DFT results

Calculations on C<sub>14</sub>H<sub>12</sub>N<sub>2</sub>O<sub>4</sub> (P-1) with r²SCAN+rVV10 yield a d<sub>NN</sub>(H–O) of 1.02 Å, a d<sub>NN</sub>(C–H) of 1.08 Å, a d<sub>NN</sub>(C–O) of 1.23 Å, a d<sub>NN</sub>(C–N) of 1.34 Å and a C–C nearest-neighbor distance of 1.39 Å.
Calculations on Ga2 I4 In1 K1 (P2/m) with r²SCAN+rVV10 yield a d<sub>NN</sub>(Ga–I) of 3.29 Å, a d<sub>NN</sub>(In–I) of 3.45 Å and a d<sub>NN</sub>(K–I) of 3.45 Å.
Calculations on Pd6 Zn1 Zr1 (P4/mmm) with DFT (r2SCAN) yield a Pd–Pd nearest-neighbor distance of 2.75 Å, a d<sub>NN</sub>(Pd–Zn) of 2.75 Å and a d<sub>NN</sub>(Zr–Pd) of 2.80 Å.
Calculations on Ga1 I6 Rb5 (C2/m) with r²SCAN+rVV10 yield a d<sub>NN</sub>(Ga–I) of 3.41 Å and a d<sub>NN</sub>(Rb–I) of 3.59 Å.